Computed values

According to r2SCAN+rVV10, the reaction Hf(OtBu)4 → C16H35HfO4* + H* (by C-H scission; Hf(OtBu)4 = tetrakis(tert-butoxo)hafnium) at a full inhibitor layer of butanethiol (bound by BuSH → C4H9* + S* + ½ H2; 2.7 per nm²) on bare W(110) (1.48 nm² cell) (remark: an unconfirmed saddle; the inhibitors move aside, over an unknown barrier) has a C–H distance between the reacting atoms in the transition state of 1.68 angstrom, a H–W distance between the reacting atoms in the transition state of 1.84 angstrom and a C–W distance between the reacting atoms in the transition state of 2.41 angstrom.